According to r2SCAN, tetragonal intermetallic Fe3Al5(1 1 0) surface (P4/mmm) (d_slab = 6.2 Å) (remark: doubtful) has a mean distance to the nearest neighbour of 2.461 Å, a distance between the film's outermost nuclei of 4.496 Å and a shortest distance between two atoms of 2.390 Å.
At the r2SCAN level, cubic intermetallic ScZrRh2(1 1 0) surface (Fm-3m) (d_slab = 11.4 Å) shows a mean distance to the nearest neighbour of 2.740 Å, a distance between the film's outermost nuclei of 9.492 Å and a shortest distance between two atoms of 2.624 Å.
According to r2SCAN, tetragonal intermetallic BaAuNiSn2(1 0 0) surface (P4/nmm) (d_slab = 7.0 Å) has a mean distance to the nearest neighbour of 2.795 Å, a distance between the film's outermost nuclei of 5.135 Å and a shortest distance between two atoms of 2.502 Å.
At the r2SCAN level, the (001) surface of VCr2Pt8 (Immm) (11.5 Å film) shows a mean distance to the nearest neighbour of 2.624 Å, a distance between the film's outermost nuclei of 9.541 Å and a shortest distance between two atoms of 2.564 Å.
According to r2SCAN, rhombohedral intermetallic IrRh2In4(10-11) surface (R-3m) (d_slab = 11.5 Å) has a mean distance to the nearest neighbour of 2.670 Å, a distance between the film's outermost nuclei of 10.56 Å and a shortest distance between two atoms of 2.611 Å.
At the r2SCAN level, tetragonal intermetallic TiNb(1 1 0) surface (P4/nmm) (d_slab = 4.6 Å) shows a mean distance to the nearest neighbour of 2.605 Å, a distance between the film's outermost nuclei of 2.218 Å and a shortest distance between two atoms of 2.593 Å.
At the r2SCAN level, hexagonal intermetallic Hf2V3Fe(10-10) surface (P63/mmc) (d_slab = 4.4 Å) shows a mean distance to the nearest neighbour of 2.500 Å, a distance between the film's outermost nuclei of 2.831 Å and a shortest distance between two atoms of 2.334 Å.
According to HSE06, the (0 1 0) face of orthorhombic strontium cadmium oxide (Sr2CdO3) (Immm) (d_slab = 10.1 Å) has a mean distance to the nearest neighbour of 2.424 Å, a distance between the film's outermost nuclei of 7.598 Å and a shortest distance between two atoms of 2.381 Å.